triclinic K6B2AsP3 [P1] by HSE06 (remark: doubtful: it includes the strain energy of another functional's geometry) → excess enthalpy over a mechanical mixture of C2/c K3BP2 and C2/c K3BAs2 0.172 meV per atom